## α-cristobalite SiO2(101) with 4.9 single silanols per nm², band of the O-H stretch of OH bonded to Hf and Si (one mode per cell) at the reacting site before the step O-Hf(OMe)3* + H2O → O-Hf(OH)(OMe)2* + MeOH (earlier: Hf(OMe)4 monomer binds at O-H and loses OMe as MeOH), 1.6 nm² cell
PBEsol results
remark: such values missed their lab check in r2SCAN+rVV10
ν̃_harm: 3490 cm-1

## In-Ga-Zn oxide (amorphous, 2:3:1 metal atomic ratio), O atom (bonded to 1 In and 2 Ga; 2.68 Å from the defect) at an O vacancy with one H 3.0 Å away (charge -1; as H on metal; the missing O was bonded to 2 Ga and 1 Zn; the metals nearest to the vacant site are Zn at 1.8 Å, In at 2.0 Å, In at 2.5 Å, Ga at 3.3 Å and Ga at 3.5 Å)
HSE06 on r2SCAN geometries results
remark: such values missed their lab check; a learned potential made the glass; metals trap two of the electrons, and in HSE06 such forms are almost never as stable as charge +1; includes a lasting rearrangement of the glass
¹⁷O quadrupole coupling C_Q (eQV_zz/h): 5.53 MHz

## layered hexagonal AlN doped with 8.33 cat% Fe, held flat, cell and ions relaxed to zero stress, single Al₄₄Fe₄N₄₈ SQS cell
r2SCAN+rVV10 results
mean Bader net atomic charge on aluminum: 2.53 e
mean Bader net atomic charge on iron: 1.57 e
mean Bader net atomic charge on nitrogen: -2.45 e

## amorphous indium zinc oxide (In:Zn = 2:1 in atomic ratio) with interstitial chlorine, where at net charge -1 it sits as a chloride ion forming a 2.51 Å Cl–Zn bond plus 2.63 Å and 2.71 Å Cl–In bonds, electron chemical potential at the CBM, referred to (1/2)Cl₂
DD-PBE0 results
remark: a learned potential made the glass; not checked against measurements; one site in one model
charged-state formation energy (q = -1): -0.69 eV

## In-Ga-Zn oxide (amorphous, 2:1:2 metal atomic ratio), In atom (with a share of the trapped electrons; neighbours O at 2.19, 2.20, 2.40 and 2.43 Å; nearest metal Zn at 2.85 Å; 1.94 Å from the defect) at an O vacancy (charge 0; the missing O was bonded to 1 In and 3 Zn; nearest metals Zn at 1.5 Å, In at 1.9 Å, Zn at 2.3 Å, Zn at 2.5 Å and Zn at 3.7 Å)
r²SCAN results
remark: not checked against measurements; a learned potential made the glass; with the core hole its sign may differ
initial-state In 1s core-level binding energy shift relative to the In average in the defect-free film: 0.47 eV
initial-state contribution to the In 1s binding energy shift, referenced to the same atom with no defect present: 0.00 eV

## parallel bilayer of MgCl2 on SnS2 with its upper layer shifted 5/6 of the cell's long diagonal from AbC CaB stacking, site labels read bottom to top with capitals for anions, layers strained to one common lattice, AbC AbC stacking at 1/3
r2SCAN+rVV10 results
remark: not checked against measurements
ΔE_stack vs. AbC AbC: 33.38 meV per unit cell
d_int (distance between the layers' facing atomic planes): 3.491 Å
electrostatic potential step Δφ across the slab (vacuum above minus below): 51.3 mV

## boron nitride (F4̄3m, #216), silicon-for-boron substitution complexed with a silicon-for-boron substitution, charge +1, spin 1/2, about C2v symmetry, nucleus: N with 3 B at 1.55 to 1.57 Å and 1 Si at 1.70 Å, 1.7 Å from the atom with the most spin, mean of 4 alike
HSE06 results
net p-electron spin within the atom's projector augmented-wave sphere: 0.016 electrons

## beta-gallium oxide, titanium-for-gallium substitution complexed with a lithium-for-gallium substitution, charge +2, spin 3/2, on the Ga site with 4 O at a mean 1.84 Å and the Ga site with 6 O at a mean 2.00 Å, about Cs symmetry, nucleus: Li with 4 O at 1.84 to 1.93 Å, part of the defect, 1.93 Å from the atom with the most spin
HSE06 results
remark: the ground state is unsure
⁷Li A-tensor eigenvalue with the smallest absolute value: -2.74 MHz
⁷Li A-tensor eigenvalue with the second-largest absolute value: -2.82 MHz
largest-magnitude principal value of the ⁷Li hyperfine tensor: -4.99 MHz

## cubic yttrium oxide (Ia3̄, #206), nitrogen-for-oxygen substitution complexed with a nitrogen-for-oxygen substitution, charge +1, spin 1/2, about C2 symmetry, nucleus: O with 4 Y at 2.25 to 2.32 Å, 3.56 Å from the atom with the most spin, mean of 2 alike
HSE06 results
smallest-magnitude principal value of the ¹⁷O hyperfine tensor: -0.30 MHz
principal component of A(¹⁷O) with the second-largest magnitude: 0.50 MHz
¹⁷O HFC principal value Aii (greatest in magnitude): -0.92 MHz
core-polarization contribution to the ¹⁷O isotropic hyperfine coupling constant: 0.17 MHz

## Al₈Mo₃ (C2/m, #12), molybdenum vacancy complexed with the oxygen interstitial, Mo vacancy at the 4i site, β = 101°
r2SCAN + defect scattering theory results
remark: not checked against measurements; only the initial slope, as a whole at.% may add far less; may not be converged with the cell's size
average residual resistivity per at.% over crystal directions, dilute limit: 14100 μΩ cm per at.%
Δρ0,a/c in the dilute limit: 11000 μΩ cm per at.%
b-axis residual resistivity per atomic percent in the dilute limit: 21900 μΩ cm per at.%
out-of-plane (c-axis) residual resistivity per at.%, dilute limit: 10400 μΩ cm per at.%

## indium gallium oxide (amorphous, 1 In per 2 Ga), In atom (with a share of the trapped electrons; neighbours O at 2.13, 2.18, 2.23, 2.25 and 2.55 Å; nearest metal In at 2.86 Å; 4.11 Å from the defect) at an O vacancy holding one H (charge -1; as H on metal; the missing O was bonded to 3 Ga; nearest metals Ga at 1.9 Å, Ga at 2.1 Å, Ga at 2.4 Å, Ga at 2.7 Å and Ga at 3.4 Å)
r²SCAN results
remark: such values missed their lab check, which had only other elements; a learned potential made the glass; it may ionize in a larger cell; metals trap two of the electrons, and in HSE06 such forms are almost never as stable as charge +1
indium-115 quadrupolar coupling C_Q: 317 MHz
quadrupolar asymmetry parameter ηQ: 0.18

## Si(111) surface with all other sites capped by H, band of the Si-Si stretch of SiH2 bonded to Cl and Si (mixed with the motion of the slab's own bonds; one mode per cell) at the reacting site after the step SiH2Cl2(g) → SiH2Cl* + Cl* (at two neighbouring top atoms (bare Si and bare Si)), cell area 1.2 nm²
r2SCAN+rVV10 results
remark: not checked against measurements; the product may have lower forms; less sure, as it couples to atoms that were held
infrared intensity I⊥ (per cell, field perpendicular to the surface plane): 0.3 km/mol

## Ru2Al3 (I4/mmm), S migration by the interstitial mechanism
r2SCAN+rVV10 on rescaled r2SCAN geometries results
remark: not checked against measurements
migration energy Em within the (001) plane excluding ZPE: 2.36 eV
ZPE-corrected (001) in-plane migration barrier (ZPE from r2SCAN): 2.35 eV

## Ge–Ge bond scission by OH⁻ in water for the germanium model cluster Ge(OH)F₂–GeH₃, associative attack at 1 molar etchant, with 3 more water molecules included explicitly
ωB97M-V/SMD//B3LYP-D4 results
remark: this method missed its lab check
relative Gibbs energy of the post-reaction complex (25 °C, separated reactants as zero): -63.0 kJ mol⁻¹

## SiHCl₃ on the rutile SnO₂(110) facet, hydroxylated with 4.7 terminal and 4.7 bridging OH per nm², molecularly adsorbed at 0.78 per nm²
HSE06-D3//r2SCAN+rVV10 results
remark: not checked against measurements; depends on the slab's thickness
E_slab+ads − E_slab − E_ads,free: -0.58 eV

## wurtzite aluminum nitride, zinc-for-aluminum substitution complexed with a carbon-for-nitrogen substitution, charge -1, spin 1/2, about C3v symmetry, nucleus: Al with 4 N at 1.89 to 1.93 Å, 2.86 Å from the atom with the most spin
r2SCAN on HSE06 geometries results
remark: the isotropic part lacks core polarization
²⁷Al isotropic hyperfine coupling constant: -2.07 MHz
²⁷Al anisotropic hyperfine constant b (A∥ = a + 2b): 0.39 MHz

## MgO (Fm-3m), vacancy of Mg, net spin 4 μB at charge +2 and 3 μB at charge +1
HSE06 results
remark: the spin is unsure; the carrier changes its orbital on the way; from an extrapolated curve; such barriers missed their lab check, and real ones can be far lower
non-radiative hole-capture barrier by Marcus theory, starting from charge state +1: 0.21 eV

## (001)-oriented polar orthorhombic Hf₀.₅Zr₀.₅O₂ (space group Pca2_1) between short-circuited titanium-terminated TiN(111) electrodes, 8 cation planes thick, ordered alloy, rock-salt TiN strained to fit the film, abrupt single-domain model, polarization counted from cubic fluorite, with 1/2 O added for each outermost cation at its top interface
TASK on r2SCAN+rVV10 geometries results
remark: not checked against measurements; electrons in the film probably pin an interface's barrier
ΔΦBn (mean of top and bottom interfaces, up minus down polarization): 0.12 eV

## wurtzite gallium nitride, germanium-for-gallium substitution complexed with an aluminum-for-gallium substitution, q = +1
r²SCAN results
Bader charge of one N atom 1.1 Å from the defect center: -1.78 e
Bader charge of one N atom 2.1 Å from the defect center: -1.81 e
average Bader charge of 2 N atoms 2.5 Å from the defect center: -1.61 e
average Bader charge of 2 Ga atoms 2.7 Å from the defect center: 1.62 e
average Bader charge of 2 Ga atoms 2.8 Å from the defect center: 1.62 e
average Bader charge of 2 N atoms 3.0 Å from the defect center: -1.81 e

## shorted thin-film capacitor of wurtzite-structured Al₀.₆₇Sc₀.₃₃N(0001) with Ti-terminated TiN(111) as top and bottom electrodes, 8 cation planes thick, ordered alloy with zigzag chains of the rarer cation, rock-salt TiN strained to fit the film, abrupt single-domain model, with Hf in place of all the outermost cations at its top interface, polarized toward the top interface
RPBE on r2SCAN+rVV10 geometries results
remark: not checked against measurements; the electrode is strained by up to 5.6%
Δ(E_CBM − EF) at the top interface relative to the stoichiometric termination: -0.83 eV

## the aqueous cleavage of the Cd-Se bond of Cd(OH)(H2O)2-SeH (a cluster model of CdSe) by OH⁻, 3 further explicit waters, etchant at 1 mol/L, hydrolysis
LC-ωPBE-D3(BJ)/SMD//B3LYP-D4 results
remark: this method missed its lab check; includes the metal's uptake of water; the metal may hold too few waters
ΔG(separated reactants → reactant complex) at 25 °C: -13.3 kJ mol⁻¹
G(TS) − ΣG(isolated reactants) for Cd–Se bond cleavage at 25 °C: 44.0 kJ mol⁻¹
relative Gibbs energy of the post-reaction complex (25 °C, separated reactants as zero): 29.3 kJ mol⁻¹

## cleavage of Rh(CH₂CHCH₂)(CO)₂* into Rh(CH₂CHCH)(CO)₂* and H* on RhAl(110) with Al/Rh termination and 7.9 preadsorbed H per nm², surface cell area 1.01 nm²
rev-vdW-DF2 results
dTS(C-H), breaking bond: 1.67 Å
absolute value of the transition-state imaginary frequency, frozen slab: 792 cm-1
total net Bader charge of the adsorbed species in the TS geometry: -0.96 e
zero-point energy correction to the forward activation energy: -0.19 eV

## bare Ge(111), with adatoms and rest atoms (2×2), etch step PF3(g) → F (on 1 Ge) + PF2 (on 1 Ge) (PF3 breaking its P-F bond), 1.66 nm² surface cell
HSE06-D3(BJ)//r2SCAN+rVV10 results
remark: not checked against measurements
E_ads = E(surface + reactant) − E(surface) − E(reactant): -0.39 eV
E_rxn (product minus isolated reactants): -0.24 eV

## zircon (ZrSiO₄), yttrium-for-zirconium substitution, charge 0, spin 1/2, about C1 symmetry, nucleus: O with 1 Si at 1.64 Å and 2 Zr at 2.16 to 2.28 Å, 2.69 Å from the atom with the most spin
HSE06 results
remark: the defect's images may have set the spin's place
net p-electron spin within the atom's projector augmented-wave sphere: 0.012 electrons